DFT results

- GaSn2 (Fm-3m, cubic): PBEsol C11 57.12 GPa, C12 46.28 GPa, C44 -5.46 GPa
- Co2PdGe (Fm-3m, cubic): SevenNet-l3i5 (machine-learned potential) C11 221.2 GPa, C12 225.1 GPa, C44 42.08 GPa
- TlScTe2 (P4/mmm, tetragonal): PET-OMat-S (machine-learned potential) C11 45.96 GPa, C12 56.60 GPa, C13 27.40 GPa, C33 85.62 GPa, C44 -1.84 GPa
- K3PBr6 (Fm-3m): SevenNet-0 (machine-learned potential) C11 27.01 GPa, C12 6.92 GPa, C44 -7.55 GPa
- TaPbGe2 (P-4m2, tetragonal): PET-OMAD-S (machine-learned potential) C11 66.04 GPa, C12 52.72 GPa, C13 54.54 GPa, C33 62.01 GPa, C44 -3.91 GPa
- PdPtSe2 (P-3m1, trigonal): MACE-MPA-0 (machine-learned potential) C11 125.4 GPa, C12 138.6 GPa, C13 99.45 GPa, C33 189.7 GPa, C44 -4.38 GPa
- PdCuAl2 (P-3m1): EAM (force field) C11 79.61 GPa, C12 111.0 GPa, C13 86.48 GPa, C33 118.6 GPa, C44 31.31 GPa
- Mo (Fm-3m, cubic): MACE-MPA-0 (machine-learned potential) (remark: doubtful: the cell is unstable against strain in DFT) C11 74.07 GPa, C12 256.6 GPa, C44 -57.50 GPa